Task: estimate the optB86b-vdW result for Sr2Mg2GaSn (P2_1/m).
Answer: density of states within about 0.4 eV of the Fermi energy 0.453 states/eV per atom

Q: What does rVV10 give for I substituting for S (next to 1 Mo and 2 W) in SnW2MoS8 (Pmm2) (1 in 16)?
A: The density of states within about 0.4 eV of the Fermi energy is 0.305 states/eV per atom.

Q: What does r2SCAN+D4 give for a CsBiSTe(11-20) slab (R3m) (8.7 Å slab)?
A: The E_surf is 0.3 J/m².

Q: What does LDA give for BaPtAuBi2 (P2_1/m) (remark: doubtful: it includes the strain energy of another functional's geometry)?
A: The formation energy is -0.6 eV/atom.

Q: What does PBEsol give for a RuPt4Pd3(100) slab (I4/mmm) (7.7 Å slab)?
A: The density of states within about 0.2 eV of the Fermi energy is 1.738 states/eV per atom.

Q: What does HSE06 give for V_{K}^{0} (14-fold site) in K3Cu3As2 (R-3m) (32-atom supercell)?
A: The calculated largest E_g near the Fermi energy is 1.849 eV and the calculated highest occupied to lowest unoccupied eigenvalue gap is 0.000 eV.

Task: estimate the WC result for a HfZrO(11-20) slab (P3m1) (6.5 Å slab) (remark: doubtful: it includes the strain energy of another functional's geometry).
Answer: E_surf 2.2 J/m²

Q: What does r2SCAN+rVV10 give for Sr4HfCoO8 (Cmmm)?
A: The highest spin magnetic moment among all atomic sites is 0.853 μ_B.

Q: What does r2SCAN+rVV10 give for the (10-10) surface of Sc3RhNi2Sn3 (P-62m) (6.3 Å film)?
A: The density of states within about 0.2 eV of the Fermi energy is 0.667 states/eV per atom.

Task: estimate the r²SCAN result for Zn_{Ga} (site 2 of 8) in ordered GaP0.125As0.875 (Cm) (sublattice concentration 1/16).
Answer: substitution energy 0.8 eV

Task: estimate the r²SCAN result for P_{N} (next to 5 Al and 1 Ga) in GaAl2N3 (P4/nmm) (sublattice concentration 1/24).
Answer: cell length a 2.934 Å, c lattice constant 12.49 Å, average distance from the impurity site to the 6 nearest atoms 2.234 Å and lattice volume change on a per-atom basis 3.872 %

Task: estimate the PBEsol result for a neutral B vacancy in HfFe2B2 (I4/mmm) (40-atom cell, from the pure elements).
Answer: defect formation energy 2.9 eV

Task: estimate the r²SCAN result for Hf substituting for Zr (site 2 of 2) in D024 ZrPt3 (P63/mmc) (1 in 8).
Answer: cell length a 5.686 Å, c lattice constant 9.291 Å, average distance from the impurity site to the 12 nearest atoms 2.840 Å and lattice volume change on a per-atom basis -0.146 %

Q: What does mTASK give for Na_{Ni} in awaruite (Ni3Fe) (sublattice concentration 1/24)?
A: The density of states within about 0.4 eV of the Fermi energy is 0.468 states/eV per atom, the spin polarization near the Fermi level is -50.88 %, the total spin magnetic moment of the cell is 42.21 μ_B and the highest spin magnetic moment among all atomic sites is 3.353 μ_B.

Task: estimate the PET-OMat-S (machine-learned potential) result for a Pb3Sn2S4Se(100) slab (I4mm) (4.2 Å slab).
Answer: E_surf 0.1 J/m²

Q: What does PBEsol give for TiNbMoZn (P4mm)?
A: The V/N is 16 Å^3/atom.

Task: estimate the PBEsol result for Sc_{Zr} in half-Heusler ZrPdGe (sublattice concentration 1/8).
Answer: substitution energy 0.2 eV

Task: estimate the optB88-vdW result for Hf substituting for Y in Sr2YSbO6 (R-3) (14.3% Hf).
Answer: calculated largest E_g near the Fermi energy 3.825 eV and calculated highest occupied to lowest unoccupied eigenvalue gap 0.000 eV

Task: estimate the r²SCAN result for Yb_{Sc} in Sc2IrO6 (P4_2/mnm) (sublattice concentration 1/8) (remark: doubtful).
Answer: substitution energy 1.4 eV

Q: What does HSE06 give for P_{Ni}^{0} in MgNi4P2 (P4_2/mnm) (28-atom supercell)?
A: The density of states within about 0.4 eV of the Fermi energy is 0.350 states/eV per atom.

Q: What does r²SCAN give for GeTe2 (P-3m1)?
A: The density of states within about 0.4 eV of the Fermi energy is 0.546 states/eV per atom.

Task: estimate the r²SCAN result for V_{Nb}^{0} (site 1 of 2) in Nb5MoSn2 (P-4m2) (32-atom supercell).
Answer: density of states within about 0.4 eV of the Fermi energy 0.870 states/eV per atom

Task: estimate the rVV10 result for a neutral W-on-Mo antisite in WMoSSe3 (P21/m) (24-atom cell, from the pure elements).
Answer: defect formation energy 0.4 eV

Q: What does r²SCAN give for the (0001) surface of Fe2Al (P-3m1) (7.6 Å film)?
A: The density of states within about 0.2 eV of the Fermi energy is 0.614 states/eV per atom, the spin polarization near the Fermi level is -48.91 %, the highest spin magnetic moment among all atomic sites is 2.816 μ_B and the orbital part of the moment on the most strongly magnetic element is 0.051 μ_B.